Calculated properties

| Compound | Space group | Case | Functional | Remark | Result |
|---|---|---|---|---|---|
| β-gallium(III) oxide | C2/m | complex formed by a Mg atom occupying a Ga lattice site and a N atom occupying an O lattice site, charge 0, on the O site with 3 Ga at 1.84 to 1.94 Å and the Ga site with 6 O at 1.94 to 2.07 Å, atom: Ga with 3 O at 1.84 to 1.88 Å and 1 N at 1.93 Å, 1.9 Å from the defect | HSE06 ΔSCF on r2SCAN geometries | such values missed their lab check, which had only other elements | ΔE_B(Ga 2p) relative to the same site in the perfect lattice 0.00 eV; Ga 2p BE shift referenced to the mean over Ga sites in the pristine host 0.04 eV |
| Hf₀.₅Zr₀.₅O₂/SiO₂/(001) Si heterostructure | - | Zr atom (bonded to 6 O at 1.98 to 2.30 Å; 2.4 Å from the defect's centre; 3.2 Å into the amorphous Hf0.5Zr0.5O2 from the SiO2/Hf0.5Zr0.5O2 interface nearest the channel's lower face) at an O vacancy (charge +2; 0.9 Å into the amorphous Hf0.5Zr0.5O2 from the SiO2/Hf0.5Zr0.5O2 interface nearest the channel's lower face) in a stack | r2SCAN ΔSCF on HSE06 geometries | atoms' shifts narrowly missed their lab check; one small model of the interface; includes a wider rearrangement of the stack; atoms move off their sites; a final state kept from drawing electrons into an empty level | Zr 3d XPS peak shift toward higher binding energy from the average position inside the amorphous Hf₀.₅Zr₀.₅O₂ before the defect is introduced 0.23 eV |